First-principles data

| Crystal | Space group | System | Method | Remark | Result |
|---|---|---|---|---|---|
| CrFeIr2 | Pmmm | - | DFT (PBEsol) | - | longest Cr bond length in the first coordination shell 2.656 Å |
| ZrCrSb | Pnma | -0.8% uniaxial strain along [010] | r2SCAN meta-GGA | - | longest Cr bond length in the first coordination shell 3.353 Å; mean transverse strain ε_trans 0.292 % |
| orthorhombic Cr3C2 | Pnma, No. 62 | at p = 4.5 GPa | r2SCAN meta-GGA | - | longest Cr bond length in the first coordination shell 2.096 Å; volume change -1.298 % |
| Cr3Au5 | Cmmm | at 2 GPa | DFT (PBEsol) | not the ground state | longest Cr bond length in the first coordination shell 3.115 Å; volume change -1.412 % |
| triclinic Cr4Al11 | P-1, No. 2 | at p = 8 GPa | r2SCAN meta-GGA | doubtful: the cells may differ in a second way, such as a distortion that only some of them made, so their differences needn't come from the stated change | longest Cr bond length in the first coordination shell 2.842 Å; volume change -7.305 % |
| orthorhombic CrCo2 | Cmcm, No. 63 | biaxial ε∥ = +1%, (001) plane | r2SCAN meta-GGA | - | longest Cr bond length in the first coordination shell 2.494 Å; out-of-plane strain ε⊥ for the (001) orientation -0.605 % |
| orthorhombic Ta11Cr | Cmmm, No. 65 | at p = 8 GPa | r2SCAN meta-GGA | - | longest Cr bond length in the first coordination shell 2.763 Å; volume change -3.578 % |
| orthorhombic CrFCl2 | Immm, No. 71 | biaxial ε∥ = +1%, (001) plane | r2SCAN+rVV10 | - | longest Cr bond length in the first coordination shell 1.936 Å; out-of-plane strain ε⊥ for the (001) orientation -0.966 % |
| monoclinic Mo2Cr3C2 | C2/m, No. 12 | -1.2% uniaxial deformation along [100] | r2SCAN meta-GGA | - | longest Cr bond length in the first coordination shell 2.100 Å; mean transverse strain ε_trans 0.413 % |
| orthorhombic CrFeH | Pmma, No. 51 | biaxial ε∥ = -0.75%, (100) plane | r2SCAN meta-GGA | - | longest Cr bond length in the first coordination shell 1.850 Å; out-of-plane strain ε⊥ for the (100) orientation 0.455 % |
| monoclinic Cr3WTi2C6 | C2/m, No. 12 | -3% uniaxial deformation along [010] | r2SCAN meta-GGA | - | longest Cr bond length in the first coordination shell 2.123 Å; mean transverse strain ε_trans 0.738 % |
| orthorhombic CrSb2 | Pnn2, No. 34 | +1% uniaxial deformation along [100] | DFT (PBEsol) | - | longest Cr bond length in the first coordination shell 2.692 Å; mean transverse strain ε_trans -0.331 % |
| orthorhombic Ta3Cr5 | Cmmm, No. 65 | +1.5% uniaxial deformation along [010] | r2SCAN meta-GGA | - | longest Cr bond length in the first coordination shell 3.135 Å; mean transverse strain ε_trans -0.540 % |
| Cr3Fe5 | Cmmm | +2% biaxial strain in the (001) plane | DFT (PBEsol) | doubtful | longest Cr bond length in the first coordination shell 2.540 Å; out-of-plane strain ε⊥ for the (001) orientation -2.410 % |
| orthorhombic CrRhNi2 | F222, No. 22 | biaxial ε∥ = +1.2%, (001) plane | r2SCAN meta-GGA | doubtful | longest Cr bond length in the first coordination shell 2.586 Å; out-of-plane strain ε⊥ for the (001) orientation -1.212 % |
| orthorhombic Cr2OSBr2 | Pmmn, No. 59 | at p = 1 GPa | r2SCAN+rVV10 | - | longest Cr bond length in the first coordination shell 2.491 Å; volume change -3.192 % |
| orthorhombic CrRuP | Pnma, No. 62 | biaxial ε∥ = +2.4%, (001) plane | r2SCAN meta-GGA | - | longest Cr bond length in the first coordination shell 3.338 Å; out-of-plane strain ε⊥ for the (001) orientation -1.418 % |
| orthorhombic CrTe2 | Pnnm, No. 58 | biaxial ε∥ = -1%, (001) plane | DFT (PBEsol) | not the ground state | longest Cr bond length in the first coordination shell 2.634 Å; out-of-plane strain ε⊥ for the (001) orientation 0.916 % |
| Zr2CrMnCo2 | Cmcm | +3% biaxial strain in the (100) plane | DFT (PBEsol) | doubtful | longest Cr bond length in the first coordination shell 2.489 Å; out-of-plane strain ε⊥ for the (100) orientation -1.912 % |
| MoCr2Ge | Ama2 | at 9 GPa | r2SCAN meta-GGA | - | longest Cr bond length in the first coordination shell 2.885 Å; volume change -3.281 % |
| alpha-MnMoO4-type CrVO4 | C2/m | at 1.5 GPa | r2SCAN meta-GGA | - | longest Cr bond length in the first coordination shell 2.052 Å; volume change -0.887 % |
| orthorhombic Ti6CrSb2 | Amm2, No. 38 | at p = 12 GPa | DFT (PBEsol) | - | longest Cr bond length in the first coordination shell 2.378 Å; volume change -7.852 % |
| orthorhombic Cr2Ir | Cmcm, No. 63 | biaxial ε∥ = -1.5%, (001) plane | r2SCAN meta-GGA | - | longest Cr bond length in the first coordination shell 2.708 Å; out-of-plane strain ε⊥ for the (001) orientation 1.592 % |
| triclinic Ca2CrP3 | P-1, No. 2 | biaxial ε∥ = -2%, (001) plane | r2SCAN meta-GGA | - | longest Cr bond length in the first coordination shell 2.225 Å; out-of-plane strain ε⊥ for the (001) orientation 1.231 % |
| Mo5Cr | C2/m | -1% uniaxial strain along [010] | r2SCAN meta-GGA | - | longest Cr bond length in the first coordination shell 2.664 Å; mean transverse strain ε_trans 0.251 % |
| orthorhombic CrCo | Pnma, No. 62 | at p = 10 GPa | r2SCAN meta-GGA | - | longest Cr bond length in the first coordination shell 2.492 Å; volume change -3.207 % |
| orthorhombic Ti2Cr2CN3 | Cmm2, No. 35 | +1% uniaxial deformation along [001] | r2SCAN meta-GGA | - | longest Cr bond length in the first coordination shell 2.171 Å; mean transverse strain ε_trans -0.170 % |